Simulation summary

V4Ir5Ga in No. 123 was studied in r²SCAN, where its mean Bader charge (V) equals 1.23 e, its mean Bader charge (Ir) equals -1.13 e and its mean Bader charge (Ga) equals 0.74 e.
Within r2SCAN+rVV10, Al4SbAs3 in P-43m is found to have an electron density of states mass of 0.21 m_e, an effective density of conduction states at 300 K of 2.5e+18 per cm³, a distance to the next conduction band of 0.60 eV, a hole mass of 0.48 m_e, a hole density of states mass of 1.7 m_e and an effective density of valence states at 300 K of 5.6e+19 per cm³.
RbTlCO3 in No. 12 was studied in r2SCAN + spin-orbit coupling, where its valence spin splitting equals 0.00 meV, its valence spin splitting coefficient α equals 0.00 eV Å, its conduction spin splitting equals 0.00 meV and its conduction spin splitting coefficient α equals 0.00 eV Å.
C10H12Br6N4O in No. 43 was studied in r2SCAN+rVV10 shifted to the HSE06 gap, where its onset of direct absorption at 1 per μm equals 4.52 eV, its calculated onset above band gap equals 0.01 eV, its onset of direct absorption at 10 per μm equals 4.65 eV, its direct absorption at 589 nm equals 0.00 per μm and its efficiency of an ideal solar cell 0.5 μm thick by direct absorption equals 0.0 %.
Within r²SCAN, Sc4CoAu3 in P4/mmm is found to have a shear modulus of 46.7 GPa, a Young's modulus of 123 GPa, a Poisson ratio of 0.32, a density of 9.31 g/cm³, a hydrostatic bulk modulus of 113 GPa and a universal anisotropy index of 0.16.
Within r2SCAN+rVV10 shifted to the HSE06 gap, C12H17BO4S in P-1 is found to have an onset of direct absorption at 1 per μm of 4.45 eV, a calculated onset above band gap of 0.02 eV, an onset of direct absorption at 10 per μm of 4.45 eV, a direct absorption at 589 nm of 0.00 per μm and an efficiency of an ideal solar cell 0.5 μm thick by direct absorption of 0.0 %.
Within r²SCAN, Ca3Pd4Sn4 in Immm is found to have an interband ε2 (3 eV) of 6.9 and an interband ε2 (5 eV) of 5.7.
Within r²SCAN, ZrIr3Si2 in No. 12 is found to have a mean interband ε2 from 800 to 2500 nm of 27.
Within GW (G₀W₀@r2SCAN), AgHg2BS4 in Pmn21 is found to have a calculated least direct gap of 1.64 eV, a quasiparticle weight at valence top of 0.75, a quasiparticle weight at conduction bottom of 0.78, a calculated band gap with spin-orbit coupling of 1.63 eV and a calculated least direct gap with spin-orbit coupling of 1.63 eV.
CeAuSn in No. 194 was studied in r²SCAN, where its field gradient Vzz (Sn) equals -5.81 ×10²¹ V/m² and its field gradient's asymmetry (Sn) equals 0.01.
Within r²SCAN, Y2PdGa10 in No. 139 is found to have a states at the Fermi level of 0.22 per eV per atom.
ordered GeSe0.25S0.75 in No. 6 was studied in r2SCAN+rVV10, where its electron density of states mass equals 0.92 m_e, its effective density of conduction states at 300 K equals 2.2e+19 per cm³, its distance to the next conduction band equals 0.18 eV, its hole mass equals 0.42 m_e, its hole density of states mass equals 1.1 m_e and its effective density of valence states at 300 K equals 2.8e+19 per cm³.
GdTbAg2Te4 in No. 35 was studied in r2SCAN+rVV10, where its sizes of spin moments without the 4f moments of Tb (with spin-orbit coupling, Gd) equals 6.98 μB.
In2HfF6 in No. 164 was studied in r²SCAN, where its electron mass (in the ab plane) equals 0.52 m_e and its electron mass (along c) equals 1.5 m_e.
RbCaH2F in P4/mmm was studied in r²SCAN, where its nearest neighbours (Ca–F) equals 2.23 Å, its nearest neighbours (Ca–H) equals 2.25 Å and its nearest neighbours (Rb–H) equals 3.17 Å.
Within r2SCAN+U, UCm3O7 in No. 63 is found to have a formation energy of -3.64 eV/atom.
Within r²SCAN, Y5PtIn4 in P4/mmm is found to have a bulk modulus of 68 GPa.
Within r2SCAN+rVV10, SrBiAs in Cmcm is found to have a quadrupole coupling size (Bi) of 893 MHz, a highest NQR line (Bi) of 149 MHz, a field gradient Vzz (As) of 25.1 ×10²¹ V/m², a field gradient's asymmetry (As) of 0.65, a quadrupole coupling size (As) of 188 MHz and a highest NQR line (As) of 101 MHz.
Within HSE06, Y(CH3ON)2(HCO2)3 in C2 is found to have a calculated least direct gap of 6.50 eV and a calculated band gap with spin-orbit coupling of 6.44 eV.
Within r²SCAN, MnPt6Ge in No. 123 is found to have a largest spin moment within a sphere of 4.19 μB.
Mg30ZnCrO32 in No. 123 was studied in r2SCAN+U, where its quadrupole coupling size (Cr) equals 35.1 MHz and its highest NQR line (Cr) equals 17.6 MHz.
Within r2SCAN+rVV10, HfI3 in P63/mcm is found to have an elastic constant (C11) of 24.6 GPa, an elastic constant (C12) of 6.0 GPa, an elastic constant (C13) of 6.8 GPa, an elastic constant (C33) of 68.7 GPa and an elastic constant (C44) of 11.7 GPa.
Within r2SCAN shifted to the HSE06 gap, Tl2Cr3O12 in No. 60 is found to have a refractive index at long wavelengths of 2.18, an electronic permittivity of 4.76, a refractive index at 589 nm of 2.30, a birefringence at long wavelengths of 0.016, a birefringence at 589 nm of 0.020 and a Abbe number of 13.
SrAgZn2In in Imm2 was studied in r²SCAN, where its electrons per atom (filled shells, Ag 4d) equals 9.8, its band centre from the Fermi level (filled shells, Ag 4d) equals -5.13 eV, its electrons per atom (filled shells, Zn 3d) equals 10, its band centre from the Fermi level (filled shells, Zn 3d) equals -7.38 eV, its electrons per atom (filled shells, In 5s) equals 1.6 and its band centre from the Fermi level (filled shells, In 5s) equals -5.50 eV.